Q: What does harmonic transition-state theory on optB88-vdW//rev-vdW-DF2 give for the reaction Mo((CH3)3CN)2Cl2* → Mo((CH3)3CN)2Cl* + Cl* on Mo(110) precovered with 9.1 NH per nm² (1.75 nm² surface supercell) (remark: the same calculation in rev-vdW-DF2 missed its lab check on clean surfaces' barriers; the layer rearranges into a higher form than its reference, and a lower one may exist; the layer has a lower arrangement that the search missed; the barrier may be far too high, as the path may not begin at the reactant's lowest pose; no saddle was found on the path; may be too fast, as any rise to the separated fragments isn't counted)?
A: The lg(k_fwd/s⁻¹) at 200 °C is 10.5, the lg(k_fwd/s⁻¹) at 300 °C is 11.1 and the lg(k_fwd/s⁻¹) at 400 °C is 11.5.

Task: estimate the harmonic transition-state theory on rev-vdW-DF2 result for cyclo[C(CH₂CH₃)(O)CHCHCHCH]* → EtCp* + O* on Ir(100) (remark: this method missed its lab check on barriers).
Answer: lg(k_fwd/s⁻¹) at 200 °C 7.6, lg(k_fwd/s⁻¹) at 300 °C 8.6, lg(k_fwd/s⁻¹) at 400 °C 9.3 and base-10 logarithm of the per-site reverse rate constant in s⁻¹ at 300 °C and unit coverages 0.9

Q: What does harmonic transition-state theory on RPBE//rev-vdW-DF2 give for AlCl₃(ads) → AlCl₂(ads) + Cl(ads) on the Rh(100) surface (remark: it probably has a faster way to split)?
A: The lg(k_fwd/s⁻¹) at 200 °C is 12.3, the lg(k_fwd/s⁻¹) at 300 °C is 12.4, the lg(k_fwd/s⁻¹) at 400 °C is 12.4, the base-10 logarithm of the per-site reverse rate constant in s⁻¹ at 300 °C and unit coverages is 8.9 and the log10 γ at 300 °C, γ = reaction probability per gas-surface collision is 0.0.

Q: What does harmonic transition-state theory on rev-vdW-DF2 give for the reaction CH3CH2I* → CH2CH2I* + H* on Ru(0001) precovered with 0.6 cymene per nm² (1.59 nm² cell, cymene: p-cymene) (remark: this method missed its lab check on clean surfaces' barriers; the saddle is mainly another motion than the bond's breaking; may be too fast, as any rise to the separated fragments isn't counted; a reactant or product has no intact minimum; further bonds break past the saddle)?
A: The lg(k_fwd/s⁻¹) at 200 °C is 11.8, the lg(k_fwd/s⁻¹) at 300 °C is 12.0 and the lg(k_fwd/s⁻¹) at 400 °C is 12.2.